Calculated properties

1. monoclinic Ti<sub>3</sub>CuBi<sub>2</sub>Sr<sub>2</sub>O<sub>12</sub> [C2, #5]: DFT-r2SCAN (remark: the magnetic order is undecided) net spin moment 0.1 μB/atom
2. rocksalt PbS: optB86b-vdW net spin moment 0.0 μB/atom